{"compound": "CN", "space_group": "Pnnm", "system": "Se substituting for N (SeN), 1 in 32", "method": "DFT-HSE06", "unit-cell parameter a [angstrom]": 3.955, "b lattice parameter [angstrom]": 5.343, "c lattice constant [angstrom]": 2.374, "average bond length at the dopant site (3 nearest neighbors) [angstrom]": 1.912, "change in cell volume per atom [%]": 3.369}
{"compound": "CrHfAs2", "space_group": "P-3m1", "system": "Ta substituting for Hf, 1 in 8", "method": "DFT-r2SCAN", "unit-cell parameter a [angstrom]": 3.694, "c lattice constant [angstrom]": 6.203, "average bond length at the dopant site (8 nearest neighbors) [angstrom]": 2.782, "change in cell volume per atom [%]": -0.858}
{"compound": "Al2C4Ta5Ti", "space_group": "P3m1", "system": "Si substituting for Al (SiAl) (next to 6 Al and 6 Ta), 1 in 8", "method": "DFT-r2SCAN", "unit-cell parameter a [angstrom]": 3.096, "c lattice constant [angstrom]": 18.91, "average bond length at the dopant site (12 nearest neighbors) [angstrom]": 2.945, "change in cell volume per atom [%]": -0.548}
{"compound": "CrMoV2", "space_group": "Fm-3m", "method": "DFT-r2SCAN", "unit-cell parameter a [angstrom]": 5.963}
{"compound": "HfTaNb", "space_group": "Cm", "method": "DFT-r2SCAN", "unit-cell parameter a [angstrom]": 8.208, "b lattice parameter [angstrom]": 4.734, "c lattice constant [angstrom]": 2.973, "mass density [g/cm³]": 13.00, "⟨dNN⟩ [angstrom]": 2.860, "average distance from Hf to its 14 nearest neighbors [angstrom]": 3.107}
{"compound": "ScTeI", "system": "P substituting for Te in a sheet, 1 in 12", "method": "DFT-r2SCAN", "unit-cell parameter a [angstrom]": 4.046, "b lattice parameter [angstrom]": 5.797, "separation of the outermost nuclei along the surface normal [angstrom]": 6.526, "average bond length at the dopant site (4 nearest neighbors) [angstrom]": 2.598, "relative change in area per atom [%]": -2.239}
{"compound": "Ag2STe", "space_group": "Pc", "method": "DFT-PBEsol", "unit-cell parameter a [angstrom]": 4.159, "b lattice parameter [angstrom]": 5.460, "c lattice constant [angstrom]": 8.602}
{"compound": "Al2Mo2Ti", "space_group": "P4/mbm", "method": "DFT-r2SCAN", "unit-cell parameter a [angstrom]": 6.754, "c lattice constant [angstrom]": 3.390}
{"compound": "TiHfCN", "space_group": "P4mm", "method": "DFT-r2SCAN", "unit-cell parameter a [angstrom]": 3.141, "c lattice constant [angstrom]": 13.41}
{"compound": "C3Hf2Ta2", "space_group": "R3m", "method": "DFT-r2SCAN", "unit-cell parameter a [angstrom]": 3.203, "c lattice constant [angstrom]": 31.05, "mass density [g/cm³]": 13.63, "⟨dNN⟩ [angstrom]": 2.220, "min. internuclear distance [angstrom]": 2.144}
{"compound": "γ-TiAl", "space_group": "P4/mmm", "system": "Sn substituting for Ti, 1 in 16", "method": "DFT-r2SCAN", "unit-cell parameter a [angstrom]": 2.822, "c lattice constant [angstrom]": 4.085, "average bond length at the dopant site (12 nearest neighbors) [angstrom]": 2.876, "change in cell volume per atom [%]": 1.298}
{"compound": "strontium orthovanadate", "space_group": "R-3m", "system": "Sc substituting for Sr (Sc(Sr)) (6-fold site), 1 in 12", "method": "DFT-r2SCAN", "unit-cell parameter a [angstrom]": 5.626, "c lattice constant [angstrom]": 19.74, "average bond length at the dopant site (6 nearest neighbors) [angstrom]": 2.207, "change in cell volume per atom [%]": -1.295}
{"compound": "Mo3S4Se4Ta", "space_group": "P1", "system": "P substituting for Se (PSe) (site 3 of 4), 1 in 8", "method": "r2SCAN+D3(BJ)", "unit-cell parameter a [angstrom]": 3.282, "b lattice parameter [angstrom]": 5.682, "c lattice constant [angstrom]": 12.91, "average bond length at the dopant site (3 nearest neighbors) [angstrom]": 2.405, "change in cell volume per atom [%]": -1.210}
{"compound": "monoclinic gallium sesquisulfide", "system": "Se substituting for Ga (SeGa) (site 2 of 2), 8.33% Se", "method": "DFT-r2SCAN", "unit-cell parameter a [angstrom]": 11.31, "b lattice parameter [angstrom]": 6.565, "c lattice constant [angstrom]": 7.100, "average bond length at the dopant site (4 nearest neighbors) [angstrom]": 2.575, "change in cell volume per atom [%]": 3.423}
{"compound": "GaPt6Y", "space_group": "P4/mmm", "method": "DFT-r2SCAN", "unit-cell parameter a [angstrom]": 4.039, "c lattice constant [angstrom]": 7.886}
{"compound": "CoCu5Ni", "space_group": "I4mm", "system": "Al substituting for Ni (AlNi), 1 in 5", "method": "DFT-r2SCAN", "unit-cell parameter a [angstrom]": 2.493, "c lattice constant [angstrom]": 25.44, "average bond length at the dopant site (12 nearest neighbors) [angstrom]": 2.522, "change in cell volume per atom [%]": 0.778}
{"compound": "Co2MoSi3Ti3", "space_group": "Amm2", "system": "Hf substituting for Ti (HfTi) (site 2 of 2), 1 in 12", "method": "DFT-r2SCAN", "unit-cell parameter a [angstrom]": 3.458, "b lattice parameter [angstrom]": 10.79, "c lattice constant [angstrom]": 6.564, "average bond length at the dopant site (11 nearest neighbors) [angstrom]": 2.765, "change in cell volume per atom [%]": 0.977}
{"compound": "Cs2KMoF6", "space_group": "Fm-3m", "system": "Ba substituting for Cs, 1 in 6", "method": "DFT-r2SCAN", "unit-cell parameter a [angstrom]": 9.142, "average bond length at the dopant site (12 nearest neighbors) [angstrom]": 2.990, "change in cell volume per atom [%]": -1.824}
{"compound": "SSc2Te", "space_group": "P6_3/mmc", "method": "DFT-r2SCAN", "unit-cell parameter a [angstrom]": 3.852, "c lattice constant [angstrom]": 13.10}
{"compound": "Ba2IrO6Sc", "space_group": "Fm-3m", "system": "C substituting for O (CO), 1 in 18", "method": "DFT-r2SCAN", "unit-cell parameter a [angstrom]": 8.180, "average bond length at the dopant site (2 nearest neighbors) [angstrom]": 2.053, "change in cell volume per atom [%]": 1.330}
{"compound": "Mo5Ta11", "space_group": "Pm", "method": "DFT-r2SCAN", "unit-cell parameter a [angstrom]": 6.515, "b lattice parameter [angstrom]": 6.472, "c lattice constant [angstrom]": 6.519}
{"compound": "NbTa3W8", "space_group": "P3m1", "method": "DFT-r2SCAN", "unit-cell parameter a [angstrom]": 4.536, "c lattice constant [angstrom]": 11.08}
{"compound": "Al2NiPd3Zr2", "space_group": "P3m1", "method": "DFT-r2SCAN", "unit-cell parameter a [angstrom]": 4.232, "c lattice constant [angstrom]": 8.490}
{"compound": "AgBa2Zn7", "space_group": "P-4m2", "method": "DFT-r2SCAN", "remark": "doubtful: the k-mesh, or the interpolation on it, may be too coarse", "unit-cell parameter a [angstrom]": 4.533, "c lattice constant [angstrom]": 10.82}
{"compound": "GaSc5Te4", "space_group": "I4/m", "method": "DFT-r2SCAN", "unit-cell parameter a [angstrom]": 9.244, "c lattice constant [angstrom]": 5.806, "mass density [g/cm³]": 5.388, "⟨dNN⟩ [angstrom]": 2.791, "min. internuclear distance [angstrom]": 2.668}
{"compound": "HgZn4SeTe4", "space_group": "R3m", "method": "DFT-HSE06", "unit-cell parameter a [angstrom]": 4.344, "c lattice constant [angstrom]": 53.29, "mass density [g/cm³]": 6.015, "⟨dNN⟩ [angstrom]": 2.624, "min. internuclear distance [angstrom]": 2.469}
{"compound": "TiPt8", "space_group": "I4/mmm", "system": "Li substituting for Pt (next to 11 Pt and 1 Ti), 12.5% Li", "method": "DFT-r2SCAN", "unit-cell parameter a [angstrom]": 8.306, "c lattice constant [angstrom]": 3.874, "average bond length at the dopant site (12 nearest neighbors) [angstrom]": 2.750, "change in cell volume per atom [%]": -2.039}
{"compound": "B2Ta3", "space_group": "P4/mbm", "lab value": "a = 6.184 Å (U3Si2 type)", "method": "DFT-r2SCAN", "unit-cell parameter a [angstrom]": 6.183, "c lattice constant [angstrom]": 3.287}
{"compound": "BaPtAl6", "space_group": "P4/mmm", "method": "DFT-r2SCAN", "unit-cell parameter a [angstrom]": 4.403, "c lattice constant [angstrom]": 8.517}
{"compound": "Mo3S3Te5W", "space_group": "Pm", "method": "r2SCAN+rVV10", "unit-cell parameter a [angstrom]": 5.843, "b lattice parameter [angstrom]": 3.395, "c lattice constant [angstrom]": 14.07, "lattice angle β of the conventional cell [degrees]": 92.07}
{"compound": "AlAsIn3Sb3", "space_group": "P3m1", "system": "Cd substituting for Al (CdAl), 1 in 4", "method": "DFT-r2SCAN", "unit-cell parameter a [angstrom]": 4.468, "c lattice constant [angstrom]": 14.89, "average bond length at the dopant site (4 nearest neighbors) [angstrom]": 2.772, "change in cell volume per atom [%]": 0.593}
{"compound": "AlAsIn5P5", "space_group": "Cm", "method": "DFT-r2SCAN", "unit-cell parameter a [angstrom]": 13.74, "b lattice parameter [angstrom]": 4.144, "c lattice constant [angstrom]": 11.74}